DFT results

PBEsol predicts that Pb₄SrSe₄S (Immm, no. 71) has a formation energy from the elements of -0.84 eV atom⁻¹.

PBEsol gives CsAuF6 (R-3m) a formation energy from the elements of -1.58 eV atom⁻¹.

vdW-DF-C09 predicts that Ir₁₀MoV (Imm2, no. 44) (remark: doubtful: it includes the strain energy of another functional's geometry) has a formation energy from the elements of -0.25 eV atom⁻¹.

AM05 gives BaKSb (P6₃/mmc, no. 194) a formation energy from the elements of -0.90 eV atom⁻¹.

vdW-DF3-opt2 predicts that TlAuS₂ (P4/mbm, no. 127) has a formation energy from the elements of -0.26 eV atom⁻¹.

vdW-DF3-opt2 gives BiIn₂Au₂Sb (P4̄m2, no. 115) (remark: doubtful: it includes the strain energy of another functional's geometry) a formation energy from the elements of -0.07 eV atom⁻¹.

rVV10 gives NiTiGe half-Heusler (remark: doubtful: it includes the strain energy of another functional's geometry) a formation energy from the elements of -0.59 eV atom⁻¹.

PET-OMat-S (machine-learned potential) gives Ga3PSb2 (P3m1) a formation energy from the elements of -0.17 eV atom⁻¹.

r²SCAN+rVV10 gives V₂Ta₃Hf₂C₇ (R3m, no. 160) (remark: doubtful: it includes the strain energy of another functional's geometry) a formation energy from the elements of -0.81 eV atom⁻¹.

MS-B86bl predicts that AlRh₈Mg₄Si₃ (Pm3̄m, no. 221) (remark: doubtful: it includes the strain energy of another functional's geometry) has a formation energy from the elements of -0.82 eV atom⁻¹.

PET-MAD-S 1.6 (machine-learned potential) gives KScSe2 (R3m) a formation energy from the elements of -1.88 eV atom⁻¹.

WC predicts that MnK₂Cl₄Br₂ (I4/mmm, no. 139) (remark: doubtful: it includes the strain energy of another functional's geometry) has a formation energy from the elements of -1.56 eV atom⁻¹.

MACE-MPA-0 (machine-learned potential) gives Mg₃CaBa₂ (P4/mmm, no. 123) a formation energy from the elements of -0.06 eV atom⁻¹.

r²SCAN gives MoWTaSi₆ (I4mm, no. 107) a formation energy from the elements of -0.38 eV atom⁻¹.

revTPSS predicts that Cd2OTe (I-42d) (remark: doubtful: it includes the strain energy of another functional's geometry) has a formation energy from the elements of -0.58 eV atom⁻¹.

rev-vdW-DF2 predicts that InSnS₂Br (P2₁/m, no. 11) has a formation energy from the elements of -0.72 eV atom⁻¹.

LDA gives In₅PAs₃Sb (Imm2, no. 44) (remark: doubtful: it includes the strain energy of another functional's geometry) a formation energy from the elements of -0.17 eV atom⁻¹.

HSE06 gives SnPdZr (P6₃/mmc, no. 194) (remark: doubtful: it includes the strain energy of another functional's geometry) a formation energy from the elements of -0.82 eV atom⁻¹.

PBEsol predicts that AgRhTe₄ (P2/m, no. 10) has a formation energy from the elements of -0.23 eV atom⁻¹.

BEEF-vdW predicts that FeV₄Ge₃ (I4/mcm, no. 140) (remark: doubtful: it includes the strain energy of another functional's geometry) has a formation energy from the elements of -0.28 eV atom⁻¹.

HSE06 gives Hf5Rh4Zn (P4/mmm) (remark: doubtful: it includes the strain energy of another functional's geometry) a formation energy from the elements of -0.82 eV atom⁻¹.

r²SCAN predicts that MnCaSb₂ (P4/nmm, no. 129) (remark: not the ground state; doubtful: it includes the strain energy of another functional's geometry) has a formation energy from the elements of -0.56 eV atom⁻¹.

PET-OMat-S (machine-learned potential) gives Ga₈Cu₃Ge₄ (C2, no. 5) a formation energy from the elements of 0.03 eV atom⁻¹.

PBEsol gives BaIrAl2In2 (Pmc21) a formation energy from the elements of -0.40 eV atom⁻¹.